Within r2SCAN+U, Li5FeBr8 (space group Cmmm, orthorhombic) is found to have an electron density-of-states effective mass of 17 m₀, an effective density of states at the conduction band edge at 300 K of 1.8e+21 cm⁻³, an energy difference from the first conduction band to the next with the same spin of 0.02 eV, an effective hole mass of 3.1 m₀, a m*_DOS,h of 3.8 m₀ and a NV (300 K) of 1.9e+20 cm⁻³.
Within r2SCAN+U, Cs2CrH4F10 (space group P2_1/c, monoclinic) is found to have an electron density-of-states effective mass of 24 m₀, an effective density of states at the conduction band edge at 300 K of 2.9e+21 cm⁻³, an energy difference from the first conduction band to the next with the same spin of 0.00 eV, an energy separation to the opposite-spin conduction band minimum of 1.46 eV, a m*_DOS,h of 17 m₀ and a NV (300 K) of 1.8e+21 cm⁻³.
Cs5USe5 (space group C2/m) was studied in r2SCAN+rVV10, where its electron density-of-states effective mass equals 7.8 m₀, its effective density of states at the conduction band edge at 300 K equals 5.5e+20 cm⁻³, its energy difference from the first conduction band to the next with the same spin equals 0.01 eV, its effective hole mass equals 2.3 m₀, its m*_DOS,h equals 7.0 m₀ and its NV (300 K) equals 4.6e+20 cm⁻³.
Within r2SCAN+rVV10, NaLaSeS (space group R3m, rhombohedral) is found to have an electron density-of-states effective mass of 1.5 m₀, an effective density of states at the conduction band edge at 300 K of 4.8e+19 cm⁻³, an E_CB2 − E_CB1 of 1.11 eV, an effective hole mass of 1.7 m₀, a m*_DOS,h of 4.9 m₀ and a NV (300 K) of 2.7e+20 cm⁻³.
scheelite lutetium niobate was studied in DFT-r2SCAN, where its electron density-of-states effective mass equals 4.9 m₀, its effective density of states at the conduction band edge at 300 K equals 2.7e+20 cm⁻³, its E_CB2 − E_CB1 equals 0.00 eV, its effective hole mass equals 2.9 m₀, its m*_DOS,h equals 4.8 m₀ and its NV (300 K) equals 2.6e+20 cm⁻³.
FrK3H4 (space group I4/mmm) was studied in r2SCAN+rVV10, where its electron density-of-states effective mass equals 0.87 m₀, its effective density of states at the conduction band edge at 300 K equals 2e+19 cm⁻³, its E_CB2 − E_CB1 equals 0.43 eV, its effective hole mass equals 0.99 m₀, its m*_DOS,h equals 1.6 m₀ and its NV (300 K) equals 4.9e+19 cm⁻³.
Within DFT-r2SCAN, Ba2Ga(OH)7 (space group C2/c, monoclinic) is found to have an electron density-of-states effective mass of 0.44 m₀, an effective density of states at the conduction band edge at 300 K of 7.4e+18 cm⁻³, an E_CB2 − E_CB1 of 1.31 eV, an effective hole mass of 11 m₀, a m*_DOS,h of 15 m₀ and a NV (300 K) of 1.5e+21 cm⁻³.
LiAl(CN2)2 (space group Pbcn) was studied in DFT-r2SCAN, where its electron density-of-states effective mass equals 1.8 m₀, its effective density of states at the conduction band edge at 300 K equals 6e+19 cm⁻³, its E_CB2 − E_CB1 equals 0.00 eV, its effective hole mass equals 2.4 m₀, its m*_DOS,h equals 5.1 m₀ and its NV (300 K) equals 2.9e+20 cm⁻³.
C19H13IN2O2 (space group P21) was studied in r2SCAN+rVV10, where its electron density-of-states effective mass equals 13 m₀, its effective density of states at the conduction band edge at 300 K equals 1.1e+21 cm⁻³, its E_CB2 − E_CB1 equals 0.00 eV, its effective hole mass equals 6.4 m₀, its m*_DOS,h equals 8.3 m₀ and its NV (300 K) equals 6e+20 cm⁻³.
BaCu8Mg2V6O26 (space group Pm, monoclinic) was studied in DFT-r2SCAN, where its electron density-of-states effective mass equals 8.4 m₀, its effective density of states at the conduction band edge at 300 K equals 6.1e+20 cm⁻³, its energy difference from the first conduction band to the next with the same spin equals 0.06 eV, its energy separation to the opposite-spin conduction band minimum equals 0.07 eV, its effective hole mass equals 3.2 m₀ and its m*_DOS,h equals 2.1 m₀.
Within DFT-r2SCAN, CuScHfS4 (space group Imma, orthorhombic) is found to have an electron density-of-states effective mass of 0.19 m₀, an effective density of states at the conduction band edge at 300 K of 2.2e+18 cm⁻³, an E_CB2 − E_CB1 of 0.43 eV, an effective hole mass of 0.64 m₀, a m*_DOS,h of 0.84 m₀ and a NV (300 K) of 1.9e+19 cm⁻³.
Sr2SnSbP (space group P2_1/m, monoclinic) was studied in r2SCAN+rVV10, where its electron density-of-states effective mass equals 0.29 m₀, its effective density of states at the conduction band edge at 300 K equals 3.9e+18 cm⁻³, its E_CB2 − E_CB1 equals 0.59 eV, its effective hole mass equals 1.6 m₀, its m*_DOS,h equals 3.3 m₀ and its NV (300 K) equals 1.5e+20 cm⁻³.
Within DFT-r2SCAN, niobium titanium phosphate (space group R3c, rhombohedral) is found to have an electron density-of-states effective mass of 12 m₀, an effective density of states at the conduction band edge at 300 K of 1e+21 cm⁻³, an E_CB2 − E_CB1 of 0.00 eV, an effective hole mass of 5.2 m₀, a m*_DOS,h of 5.6 m₀ and a NV (300 K) of 3.3e+20 cm⁻³.
Within r2SCAN+rVV10, NaZn(OH)3·3H2O (space group P-1, triclinic) is found to have an electron density-of-states effective mass of 0.51 m₀, an effective density of states at the conduction band edge at 300 K of 9.2e+18 cm⁻³, an E_CB2 − E_CB1 of 1.35 eV, an effective hole mass of 5.4 m₀, a m*_DOS,h of 5.5 m₀ and a NV (300 K) of 3.2e+20 cm⁻³.
tribarium tungstate (space group Fm-3m, cubic) was studied in DFT-r2SCAN, where its electron density-of-states effective mass equals 1.7 m₀, its effective density of states at the conduction band edge at 300 K equals 5.6e+19 cm⁻³, its E_CB2 − E_CB1 equals 1.12 eV, its effective hole mass equals 3.5 m₀, its m*_DOS,h equals 13 m₀ and its NV (300 K) equals 1.2e+21 cm⁻³.
Within r2SCAN+rVV10, C13H14N2O6 (space group P1, triclinic) is found to have an electron density-of-states effective mass of 9.8 m₀, an effective density of states at the conduction band edge at 300 K of 7.7e+20 cm⁻³, an E_CB2 − E_CB1 of 2.02 eV, an effective hole mass of 3.5 m₀, a m*_DOS,h of 5.2 m₀ and a NV (300 K) of 3e+20 cm⁻³.
PbBiIO6 (space group P312, trigonal) was studied in DFT-r2SCAN, where its electron density-of-states effective mass equals 0.93 m₀, its effective density of states at the conduction band edge at 300 K equals 2.3e+19 cm⁻³, its E_CB2 − E_CB1 equals 1.78 eV, its effective hole mass equals 3.8 m₀, its m*_DOS,h equals 3.5 m₀ and its NV (300 K) equals 1.7e+20 cm⁻³.
SrB2Se4 (space group R-3, rhombohedral) was studied in r2SCAN+rVV10, where its electron density-of-states effective mass equals 4.7 m₀, its effective density of states at the conduction band edge at 300 K equals 2.5e+20 cm⁻³, its E_CB2 − E_CB1 equals 0.00 eV, its effective hole mass equals 1.8 m₀, its m*_DOS,h equals 4.3 m₀ and its NV (300 K) equals 2.2e+20 cm⁻³.
KBa4Sb3O (space group I4/mcm, tetragonal) was studied in r2SCAN+rVV10, where its electron density-of-states effective mass equals 5.9 m₀, its effective density of states at the conduction band edge at 300 K equals 3.6e+20 cm⁻³, its E_CB2 − E_CB1 equals 0.00 eV, its effective hole mass equals 3.3 m₀, its m*_DOS,h equals 5.2 m₀ and its NV (300 K) equals 3e+20 cm⁻³.
CrSO4·5H2O (space group P-1) was studied in r2SCAN+U+rVV10, where its electron density-of-states effective mass equals 12 m₀, its effective density of states at the conduction band edge at 300 K equals 1.1e+21 cm⁻³, its energy difference from the first conduction band to the next with the same spin equals 0.07 eV, its energy separation to the opposite-spin conduction band minimum equals 0.33 eV, its m*_DOS,h equals 15 m₀ and its NV (300 K) equals 1.5e+21 cm⁻³.
C14H11NO4S (space group P-1, triclinic) was studied in r2SCAN+rVV10, where its electron density-of-states effective mass equals 7.3 m₀, its effective density of states at the conduction band edge at 300 K equals 4.9e+20 cm⁻³, its E_CB2 − E_CB1 equals 0.19 eV, its effective hole mass equals 20 m₀, its m*_DOS,h equals 13 m₀ and its NV (300 K) equals 1.2e+21 cm⁻³.
Within r2SCAN+U+rVV10, NH4Fe3(SO4)2(OH)6 (space group C2, monoclinic) is found to have an electron density-of-states effective mass of 18 m₀, an effective density of states at the conduction band edge at 300 K of 2e+21 cm⁻³, an energy difference from the first conduction band to the next with the same spin of 0.02 eV, an effective hole mass of 9.7 m₀, an in-plane hole effective mass m*h,∥ of 6.5 m₀ and a m*_DOS,h of 9.6 m₀.
Rb2KLiBr4 (space group Imma, orthorhombic) was studied in r2SCAN+rVV10, where its electron density-of-states effective mass equals 0.39 m₀, its effective density of states at the conduction band edge at 300 K equals 6e+18 cm⁻³, its E_CB2 − E_CB1 equals 0.98 eV, its effective hole mass equals 3.4 m₀, its m*_DOS,h equals 5.8 m₀ and its NV (300 K) equals 3.5e+20 cm⁻³.
Ac3Al2RhO9 (space group P-3m1, trigonal) was studied in DFT-r2SCAN, where its electron density-of-states effective mass equals 2.7 m₀, its effective density of states at the conduction band edge at 300 K equals 1.1e+20 cm⁻³, its E_CB2 − E_CB1 equals 0.57 eV, its effective hole mass equals 3.1 m₀, its m*_DOS,h equals 11 m₀ and its NV (300 K) equals 9.3e+20 cm⁻³.
Ba2CaCr2F14 (space group P2/c, monoclinic) was studied in r2SCAN+U, where its electron density-of-states effective mass equals 21 m₀, its effective density of states at the conduction band edge at 300 K equals 2.3e+21 cm⁻³, its energy difference from the first conduction band to the next with the same spin equals 0.00 eV, its energy separation to the opposite-spin conduction band minimum equals 1.48 eV, its effective hole mass equals 14 m₀ and its m*_DOS,h equals 8.3 m₀.
Within r2SCAN+rVV10, Cs3TmAc2Se6 (space group C2/m, monoclinic) is found to have an electron density-of-states effective mass of 1.1 m₀, an effective density of states at the conduction band edge at 300 K of 3.1e+19 cm⁻³, an E_CB2 − E_CB1 of 0.35 eV, an effective hole mass of 1.3 m₀, a m*_DOS,h of 2.2 m₀ and a NV (300 K) of 8.1e+19 cm⁻³.
KLi2SbI6 (space group R-3) was studied in r2SCAN+rVV10, where its electron density-of-states effective mass equals 10 m₀, its effective density of states at the conduction band edge at 300 K equals 8.5e+20 cm⁻³, its E_CB2 − E_CB1 equals 0.01 eV, its effective hole mass equals 2.3 m₀, its m*_DOS,h equals 9.5 m₀ and its NV (300 K) equals 7.3e+20 cm⁻³.
Within DFT-r2SCAN, BiAl(BO3)2 (space group C2) is found to have an electron density-of-states effective mass of 0.85 m₀, an effective density of states at the conduction band edge at 300 K of 2e+19 cm⁻³, an E_CB2 − E_CB1 of 1.55 eV, an effective hole mass of 2.7 m₀, a m*_DOS,h of 2.9 m₀ and a NV (300 K) of 1.2e+20 cm⁻³.
C8H10BaN2O7 (space group C2/c, monoclinic) was studied in r2SCAN+rVV10, where its electron density-of-states effective mass equals 4.4 m₀, its effective density of states at the conduction band edge at 300 K equals 2.3e+20 cm⁻³, its E_CB2 − E_CB1 equals 0.10 eV, its effective hole mass equals 3.1 m₀, its m*_DOS,h equals 2.7 m₀ and its NV (300 K) equals 1.1e+20 cm⁻³.
Ag2MgCrF7 weberite was studied in r2SCAN+U, where its electron density-of-states effective mass equals 0.63 m₀, its effective density of states at the conduction band edge at 300 K equals 1.2e+19 cm⁻³, its energy difference from the first conduction band to the next with the same spin equals 1.21 eV, its effective hole mass equals 11 m₀, its m*_DOS,h equals 14 m₀ and its NV (300 K) equals 1.3e+21 cm⁻³.
Within r2SCAN+rVV10, Na2SrCeBr8 (space group P2/m, monoclinic) is found to have an electron density-of-states effective mass of 32 m₀, an effective density of states at the conduction band edge at 300 K of 4.6e+21 cm⁻³, an E_CB2 − E_CB1 of 0.13 eV, an effective hole mass of 7.4 m₀, a m*_DOS,h of 10 m₀ and a NV (300 K) of 8e+20 cm⁻³.
TlSmGeBr6 (space group P312) was studied in r2SCAN+rVV10, where its electron density-of-states effective mass equals 4.3 m₀, its effective density of states at the conduction band edge at 300 K equals 2.2e+20 cm⁻³, its E_CB2 − E_CB1 equals 0.07 eV, its effective hole mass equals 1.5 m₀, its m*_DOS,h equals 1.5 m₀ and its NV (300 K) equals 4.8e+19 cm⁻³.